Simulation summary

[r2SCAN] YTaN2 (P63/mmc): net magnetic moment μ = 0.00 Bohr magnetons per atom
[PBE] LaN2 (C2/c): net magnetic moment μ = 0.00 Bohr magnetons per atom